Computed values

[LAK on r²SCAN geometries] amorphous indium gallium zinc oxide with an atomic ratio of In:Ga:Zn = 3:2:1, In atom (bonded to 5 O; 3.73 Å from the defect) at an O vacancy (charge +2; the missing O was bonded to 2 In, 1 Ga and 1 Zn; nearest metals In at 2.3 Å, In at 2.3 Å, Ga at 2.3 Å, Zn at 2.4 Å and Ga at 3.6 Å) (remark: such values missed their lab check, which had only other elements; a learned potential made the glass; includes a lasting rearrangement of the glass): quadrupole coupling C_Q of ¹¹⁵In = -262 MHz
[r²SCAN] Cu (space group Fm-3m, #225), ordered Y-for-Cu substitution (1 per 16 Cu sites), Cu15Y (neutral, Im-3m), loaded in tension along [110] with the transverse and shear stresses relaxed: transverse strain (along [001], at 6.2% tensile strain) = -6.2 %, transverse strain (along [001], at 6.9% tensile strain) = -6.9 %, transverse strain (along [001], at 7.5% tensile strain) = -7.7 %